First-principles data

HSE06 gives an O vacancy near the interface of Al2O3 on 4H-SiC(0001) (2.2 Å into the amorphous Al2O3 from interface 2, the C face, (000-1), of 4H-SiC against Al2O3, at a site bonded to 3 Al) (remark: one site in one model; this method missed its lab check) a Fermi contact coupling of 27Al at the atom carrying the most spin, charge state +1 of 563.7 MHz.